Calculated properties

a-InGaZnO4, O atom (bonded to 1 Ga and 2 Zn; to 2 Ga and 2 Zn without the defect; 3.12 Å from the defect) at an O vacancy (charge 0; the missing O was bonded to 1 In, 1 Ga and 2 Zn; nearest metals Ga at 1.8 Å, In at 2.3 Å, Zn at 2.5 Å, Zn at 2.5 Å and Zn at 3.2 Å); LAK on r2SCAN geometries (remark: such values missed their lab check; a learned potential made the glass); quadrupole coupling C_Q of ¹⁷O -3.80 MHz
electron-attachment-induced dissociation of gaseous GeN into Ge⁻ and a neutral nitrogen atom, parent molecule: germanium mononitride; r2SCAN-D4//ωB97X-D3(BJ) (remark: not checked against measurements); thermochemical threshold energy at 0 K 2.06 eV
amorphous In2O3, O atom (bonded to 4 In; 3.76 Å from the defect) at interstitial H (charge -1; as a hydroxyl; nearest metals In at 2.2 Å, In at 2.4 Å, In at 2.5 Å, In at 3.0 Å and In at 3.4 Å); LAK on r2SCAN geometries (remark: such values missed their lab check; a learned potential made the glass; it may ionize in a larger cell; metals trap two of the electrons, and in HSE06 such forms are almost never as stable as charge +1; the sign means little, as η is near 1); quadrupole coupling C_Q of ¹⁷O 2.16 MHz
clean p(2×2)-reconstructed Ge(100) surface with asymmetric dimers, GeH4 adsorbed, 1.28 nm² cell, gas at 10 Pa; transition-state theory on optB88-vdW//r2SCAN+rVV10 (remark: not checked against measurements); log10 of the equilibrium fractional coverage by the intact molecule, ignoring reactions (250 °C) -7.6